First-principles data

DFT-HSE06 gives a Si atom (bonded to 2 O at 1.62 to 1.66 Å and 2 Si at 2.34 Å; bonded to the added O; 1.3 Å into the Si from the interface) at a regular Si-Si bond with added O (charge 0; 1.1 Å into the Si from the interface) in a stack of nitrided SiO2/Si(001) (remark: one small model of the interface) an intrinsic-atomic-orbital (IAO) charge of Si (ground state) of 1.05 e.